First-principles data

With r2SCAN+rVV10, we obtain for a surface W atom (bonded to H and 10 W, and to Al of the adsorbate; level with the adsorbate-free surface's top heavy atom) beside the adsorbed product of the step AlHMe2 → AlMe2* + H* on clean W(110) surface (areal coverage of 0.88 per square nanometer) (remark: the product may have lower forms) a W-H bond distance of 2.04 Å, a min. W-W bond distance of 2.69 Å, a largest bond length d(W–W) of 3.24 Å and a d(W–Al_ads) of 3.20 Å.